KLa₂FeO₆ in #148 was studied in optPBE-vdW, where its net moment equals 0.30 μB per atom.